Simulation summary

1. Co2Mn3S8 (C2/m): r²SCAN electron effective mass m_e* at 3° from a 0.53 m_0, electron effective mass along the b axis 0.74 m_0, m_e* at 3° from the ab-plane normal 2.4 m_0
2. PbTe5O11 (C2/c): r²SCAN V/N 16 A^3/atom
3. ZrCuSiAs-type ZnLaAsO: r²SCAN principal EFG component V_zz at the O site 0.51 ×10²¹ V/m², asymmetry parameter η of the O EFG tensor 0.00, magnitude of the O quadrupole coupling constant 0.318 MHz, frequency of the uppermost O NQR line 0.096 MHz
4. AlCr8V3 (P3m1): r²SCAN V/N 12 A^3/atom